First-principles data

## monoclinic HfO₂ in P2₁/c, carbon atom occupying an oxygen lattice site, charge +4, on the O site with 3 Hf at 2.04 to 2.14 Å
r2SCAN results
remark: such values missed their lab check
initial-state O 1s binding-energy shift from the perfect crystal (one atom 1.6 Å from the defect's centre): 3.70 eV
initial-state O 1s binding-energy shift from the perfect crystal (one atom 2.3 Å from the defect's centre, the lower in value of 2 sorts there): 1.08 eV
initial-state O 1s binding-energy shift from the perfect crystal (one atom 2.3 Å from the defect's centre, the higher in value of 2 sorts there): 3.38 eV
initial-state O 1s binding-energy shift from the perfect crystal (one atom 2.6 Å from the defect's centre): 0.69 eV
initial-state O 1s binding-energy shift from the perfect crystal (one atom 2.8 Å from the defect's centre): 1.21 eV
initial-state O 1s binding-energy shift from the perfect crystal (one atom 2.9 Å from the defect's centre, the lower in value of 2 sorts there): 0.87 eV